DFT results

When CHCCCO* dissociation into CHCC* and CO* on Ir(100) is calculated with rev-vdW-DF2, the C–C distance at the transition state (breaking bond) is 2.04 Å, the imaginary frequency of the transition state (magnitude, rigid slab) is 382 cm-1, the net Bader charge of the adsorbate at the transition state is -0.66 e and the zero-point energy correction to the forward activation energy is -0.05 eV. When CCHCHC(O)CCHCHC* dissociation into CCHCHCCO* and CHCHC* on Pt(111) is calculated with rev-vdW-DF2, the C–C distance at the transition state (breaking bond) is 2.29 Å, the imaginary frequency of the transition state (magnitude, rigid slab) is 405 cm-1, the net Bader charge of the adsorbate at the transition state is -0.40 e and the zero-point energy correction to the forward activation energy is -0.06 eV. We ran rev-vdW-DF2 on cyclo[C(CO)CHCHCHCH]* → cyclo[CCHCHCHCH]* + CO* on the Rh(100) surface and found that its C–C distance at the transition state (breaking bond) is 2.02 Å, its imaginary frequency of the transition state (magnitude, rigid slab) is 384 cm-1, its net Bader charge of the adsorbate at the transition state is -0.32 e and its zero-point energy correction to the forward activation energy is -0.07 eV.